Calculated properties

| compound | symmetry | theory | E_mix (ref. InGaP2 and InGaAs2, both I-42d) [meV/atom] |
|---|---|---|---|
| In2Ga2AsP3 | C2 | LDA | 2.899 |